First-principles data

Q: What does HISS give for a V_Te (q = 0) center in trigonal IrPd₂Te₆ (space group P3̄1m, #162) (supercell of 27 atoms)?
A: The DOS near EF (about ±0.4 eV) is 0.302 states/eV per atom.

Q: What does r²SCAN+SOC give for monoclinic Ni₄AgCu₄Sn₃ (space group Cm, #8)?
A: The DOS near EF (about ±0.4 eV) is 0.477 states/eV per atom.

Task: estimate the GGA-PBEsol result for a Bi_S center (site 3 of 3) in rhombohedral cadmium sulphide (CdS) (space group R3m, #160) (on 1 of 12 sublattice sites) (remark: doubtful: the moment doesn't fit the electron count, so bands are partly filled on this k-mesh).
Answer: total magnetic moment per cell 0.556 μ_B and largest atomic spin magnetic moment 0.154 μ_B

Task: estimate the GGA-PBEsol result for orthorhombic MgCdHf₂Bi₂ (space group Cmcm, #63).
Answer: DOS near EF (about ±0.4 eV) 0.466 states/eV per atom and formation energy referenced to the I4/mmm phases of MgHfBi and CdHfBi 3.813 meV/atom

Task: estimate the HISS result for a P_Pt (q = 0) center in hexagonal TmPtP (space group P6̄m2, #187) (supercell of 24 atoms).
Answer: DOS near EF (about ±0.4 eV) 0.273 states/eV per atom, spin polarization near the Fermi level -2.26 %, total magnetic moment per cell 16.25 μ_B and largest atomic spin magnetic moment 2.011 μ_B

Task: estimate the optB88-vdW result for a Hfᵢ (q = 0) center in trigonal Hf₃AlCN (space group P3̄m1, #164) (supercell of 48 atoms).
Answer: DOS near EF (about ±0.4 eV) 0.352 states/eV per atom

Q: What does HSE06 give for the (100) surface of tetragonal AgZn₂AlSe₄ (space group I4̄2m, #121) (14.4 Å thick film)?
A: The mean NN distance is 2.404 Å, the film thickness (nucleus to nucleus) is 14.76 Å and the shortest interatomic distance d_min is 2.292 Å.

Task: estimate the r²SCAN result for monoclinic ScTi₇Ni₄ (space group Cm, #8) (distant pair).
Answer: DOS near EF (about ±0.4 eV) 1.130 states/eV per atom and pair binding energy (negative = bound) -0.265 eV